Formula	System	Method	Remark	Result
near-interface oxygen vacancy in a-Al₂O₃/a-InGa₃Zn₂O₈	5.2 Å into the amorphous Al2O3 from interface 1, total charge +1, reaction: H in the O vacancy → the vacancy + H on a nearby anion	HSE06 + transition-state theory with a kT/h prefactor	one path at one site in one model; not checked against measurements	log10 of the zero-point-corrected forward rate per second (at 125 °C) -17.1; log10 of the zero-point-corrected forward rate per second (at 400 °C) -4.6
near-interfacial In DB backed by one O and two As in the HfO₂/InAs(001) heterostructure (In-terminated substrate)	0.3 Å into the InAs from interface 1, the upper cation-terminated (001) face of InAs against HfO2, total charge 0, reaction: In• + H2 → In-H + H	LC-ωPBE + transition-state theory with a kT/h prefactor	one path at one site in one model; the released atom ends up bonded, not free; not checked against measurements	log10 of the zero-point-corrected forward rate per second (at 125 °C) -3.5; log10 of the zero-point-corrected forward rate per second (at 400 °C) 3.5; log10 of the zero-point-corrected reverse rate per second (at 125 °C) 6.6; log10 of the zero-point-corrected reverse rate per second (at 400 °C) 9.4
near-interface oxygen vacancy in a-Al₂O₃/a-In₃GaZn₂O₈	1.3 Å into the amorphous In3GaZn2O8 from interface 1, total charge 0, reaction: the O vacancy + H2 → 2 H on its cations	r2SCAN + transition-state theory with a kT/h prefactor	one path at one site in one model; not checked against measurements	log10 of the zero-point-corrected forward rate per second (at 125 °C) 5.8; log10 of the zero-point-corrected forward rate per second (at 400 °C) 8.9; log10 of the zero-point-corrected reverse rate per second (at 125 °C) -3.2; log10 of the zero-point-corrected reverse rate per second (at 400 °C) 3.6
near-interface oxygen vacancy in a-Al₂O₃/a-SiO₂	6.1 Å into the amorphous SiO2 from interface 1, total charge 0, reaction: among the atoms of Si-Si + H2, a step that breaks H-H and forms Si-H and Si-H	RPBE + transition-state theory with a kT/h prefactor	one path at one site in one model; a more direct path may be much lower; may include a change elsewhere in the stack; not checked against measurements	log10 of the zero-point-corrected forward rate per second (at 125 °C) -3.0; log10 of the zero-point-corrected forward rate per second (at 400 °C) 3.7; log10 of the zero-point-corrected reverse rate per second (at 125 °C) -33.4; log10 of the zero-point-corrected reverse rate per second (at 400 °C) -14.2
host-network oxygen near the interface of a-InGaZnO₄ covered by a-Al₂O₃	1.5 Å into the amorphous InGaZnO4 from interface 1, total charge +1, reaction: O-H → H on another O, sought towards the channel's middle	HISS + transition-state theory with a kT/h prefactor	one path at one site in one model; not checked against measurements	log10 of the zero-point-corrected forward rate per second (at 125 °C) 6.7; log10 of the zero-point-corrected forward rate per second (at 400 °C) 9.5
an As dangling bond (backed by one As, one Ga and one In) near the interface of Al2O3 on As-terminated In0.5Ga0.5As(001)	1.4 Å into the In0.5Ga0.5As from interface 2, the lower As-terminated (001) face of In0.5Ga0.5As against Al2O3, total charge 0, reaction: among the atoms of As• + HCl, a step that breaks As-H and forms As-H	r2SCAN+rVV10 + transition-state theory with a kT/h prefactor	one path at one site in one model; a more direct path may be much lower; not checked against measurements	log10 of the zero-point-corrected forward rate per second (at 125 °C) -5.2; log10 of the zero-point-corrected forward rate per second (at 400 °C) 2.4; log10 of the zero-point-corrected reverse rate per second (at 125 °C) -6.7; log10 of the zero-point-corrected reverse rate per second (at 400 °C) 1.5
an O vacancy near the interface of amorphous Al2O3 on β-Ga2O3(-201)	0.7 Å into the amorphous Al2O3 from interface 2, total charge +1, reaction: H in the O vacancy → the vacancy + H on a nearby anion	HSE06 + transition-state theory with a kT/h prefactor	one path at one site in one model; not checked against measurements	log10 of the zero-point-corrected forward rate per second (at 125 °C) -17.8; log10 of the zero-point-corrected forward rate per second (at 400 °C) -5.0
•Si≡O3 defect near the interface of SiO₂ on Si-strained Si₀.₇₅Ge₀.₂₅(001)	3.6 Å into the amorphous SiO2 from interface 2, total charge 0, reaction: Si-H + HCl → Si-Cl + H2	r2SCAN + transition-state theory with a kT/h prefactor	one path at one site in one model; not checked against measurements	log10 of the zero-point-corrected forward rate per second (at 125 °C) -6.0; log10 of the zero-point-corrected forward rate per second (at 400 °C) 2.0; log10 of the zero-point-corrected reverse rate per second (at 125 °C) -13.1; log10 of the zero-point-corrected reverse rate per second (at 400 °C) -2.3
Si dangling bond bonded to two O atoms and one Si atom near the interface between SiO₂ and Si(001) in model 2	0.9 Å into the amorphous SiO2 from interface 1, total charge 0, reaction: Si• + HF → Si-F + H	HISS + transition-state theory with a kT/h prefactor	one path at one site in one model; a route with other bond changes is lower; the released atom ends up bonded, not free; an end point may not be fully relaxed; more than one step, with one saddle converged; the path dips below its start; not checked against measurements	log10 of the zero-point-corrected forward rate per second (at 125 °C) 1.2; log10 of the zero-point-corrected forward rate per second (at 400 °C) 6.2
near-interface oxygen vacancy in a-HfO₂/a-In₃GaZn₂O₈	0.5 Å into the amorphous In3GaZn2O8 from interface 2, total charge +2, reaction: H in the O vacancy + H on a nearby anion → the vacancy + H2	HSE06 + transition-state theory with a kT/h prefactor	one path at one site in one model; not checked against measurements	log10 of the zero-point-corrected forward rate per second (at 125 °C) -1.8; log10 of the zero-point-corrected forward rate per second (at 400 °C) 4.4
an O vacancy near the interface of amorphous HfO2 on amorphous InGa3Zn2O8	0.7 Å into the amorphous InGa3Zn2O8 from interface 1, total charge 0, reaction: the O vacancy + H2 → 2 H on its cations	RPBE + transition-state theory with a kT/h prefactor	one path at one site in one model; an end point may not be fully relaxed; more than one step, with one saddle converged; not checked against measurements	log10 of the zero-point-corrected forward rate per second (at 125 °C) -3.5; log10 of the zero-point-corrected forward rate per second (at 400 °C) 3.4
V_O near the orthorhombic Hf₀.₅Zr₀.₅O₂(100)/amorphous SiO₂ interface	0.7 Å into the orthorhombic Hf0.5Zr0.5O2 from interface 1, total charge +2, reaction: H in the O vacancy + H on a nearby anion → the vacancy + H2	HSE06 + transition-state theory with a kT/h prefactor	one path at one site in one model; not checked against measurements	log10 of the zero-point-corrected forward rate per second (at 125 °C) 0.2; log10 of the zero-point-corrected forward rate per second (at 400 °C) 5.6; log10 of the zero-point-corrected reverse rate per second (at 125 °C) 10.5; log10 of the zero-point-corrected reverse rate per second (at 400 °C) 11.7
near-interface oxygen vacancy in a-Al₂O₃/a-InGaZn₄O₇	5.1 Å into the amorphous Al2O3 from interface 2, total charge +1, reaction: H in the O vacancy → the vacancy + H on a nearby anion	r2SCAN + transition-state theory with a kT/h prefactor	one path at one site in one model; may include a change elsewhere in the stack; not checked against measurements	log10 of the zero-point-corrected forward rate per second (at 125 °C) -17.7; log10 of the zero-point-corrected forward rate per second (at 400 °C) -4.9; log10 of the zero-point-corrected reverse rate per second (at 125 °C) 3.0; log10 of the zero-point-corrected reverse rate per second (at 400 °C) 7.3
Si2=N• dangling bond near the Si₃N₄/Si(001) interface	1.6 Å into the amorphous Si3N4 from interface 1, total charge 0, reaction: N-H + H′2 → N-H′ + HH′	HSE06 + transition-state theory with a kT/h prefactor	one path at one site in one model; an end point may not be fully relaxed; more than one step, with one saddle converged; not checked against measurements	log10 of the zero-point-corrected forward rate per second (at 125 °C) -14.8; log10 of the zero-point-corrected forward rate per second (at 400 °C) -3.2; log10 of the zero-point-corrected reverse rate per second (at 125 °C) -14.8; log10 of the zero-point-corrected reverse rate per second (at 400 °C) -3.2
host-network oxygen near the interface of a-InGaZnO₄ covered by a-HfO₂	5.7 Å into the amorphous HfO2 from interface 1, total charge +1, reaction: O-H → H on another O, sought towards the channel's middle	HISS + transition-state theory with a kT/h prefactor	one path at one site in one model; an end point may not be fully relaxed; not checked against measurements	log10 of the zero-point-corrected forward rate per second (at 125 °C) 6.2; log10 of the zero-point-corrected forward rate per second (at 400 °C) 9.2
host-network oxygen near the interface of a-InGaZnO₄ covered by a-SiO₂	2.2 Å into the amorphous InGaZnO4 from interface 2, total charge +1, reaction: O-H → H on another O, sought towards the channel's middle	HSE06 + transition-state theory with a kT/h prefactor	one path at one site in one model; not checked against measurements	log10 of the zero-point-corrected forward rate per second (at 125 °C) 6.0; log10 of the zero-point-corrected forward rate per second (at 400 °C) 9.0